Calculated properties

Hf1 O8 Pb1 Zr2 (space group No. 121) was studied in SevenNet-l3i5 (machine-learned potential) (remark: doubtful: the cell and its end members may not have kept one structure), where its energy of mixing from Zr3PbO8 and Hf3PbO8 in the I-42m structure equals -0.928 meV/atom.